Q: What does r2SCAN meta-GGA give for SrCo₃Ga₂ [P6/mmm]?
A: The N(E) within ~0.4 eV of EF is 0.560 states/eV per atom, the spin polarization near the Fermi level is -45.81 % and the maximum site-projected spin moment is 1.463 Bohr magnetons.

Task: estimate the vdW-DF3-opt1 result for Mg₃CdO₄ [P-43m].
Answer: direction-averaged hole mass mh (harmonic mean) 1.471 m0, Voigt–Reuss–Hill shear modulus 37.26 GPa, isotropic Young's modulus in the Voigt–Reuss–Hill (VRH) scheme 101.0 GPa, C11 139.1 GPa and C12 104.1 GPa

Q: What does HISS+SOC give for Ca₂AuPd [P4/mmm]?
A: The wavenumber of the lowest-lying optical phonon at the Brillouin zone centre (negative if imaginary) is 28.91 cm-1.

Task: estimate the MACE-MPA-0 (machine-learned potential) result for CrMn₂Pd [Fm-3m] (remark: doubtful: the cell is unstable against strain in DFT).
Answer: Voigt–Reuss–Hill shear modulus 52.05 GPa, isotropic Young's modulus in the Voigt–Reuss–Hill (VRH) scheme 138.4 GPa, C11 165.1 GPa, C12 119.7 GPa, C44 89.80 GPa and Hill-averaged Poisson ratio 0.329

Task: estimate the r2SCAN meta-GGA result for TaNb₂Si₂C₅ [P3m1].
Answer: N(E) within ~0.2 eV of EF 0.297 states/eV per atom

Task: estimate the DFT (PBEsol) result for Sr₃SSe₂ [P-3m1] (under an applied pressure of 0.5 GPa).
Answer: static dielectric constant ε0 11.3

Q: What does r2SCAN meta-GGA give for In₂Ga₂P₃Sb [Amm2]?
A: The wavenumber of the lowest-lying optical phonon at the Brillouin zone centre (negative if imaginary) is 36.96 cm-1.

Task: estimate the DFT (PBEsol) result for PtAu [P6₃/mmc].
Answer: in-plane ρλ product 7.342 10⁻¹⁶ Ω m² and ρλ along the c-axis 12.31 10⁻¹⁶ Ω m²

Q: What does HSE06 hybrid DFT give for Cd₅HgTe₆ [P3m1]?
A: The conduction-band effective mass is 0.08 m0.

Task: estimate the r2SCAN meta-GGA result for SnSiGe₂ [P3m1] (under an applied pressure of 4.5 GPa).
Answer: ΔV/V -5.786 %

Q: What does DFT (PBEsol) give for CaIn2PbI5Br [P1]?
A: The static dielectric constant ε0 is 14.1.

Q: What does MACE-MPA-0 (machine-learned potential) give for TlIn₃Br₄ [Cmmm] (remark: without LO-TO splitting)?
A: The highest-frequency Γ mode without LO–TO splitting is 91 cm-1.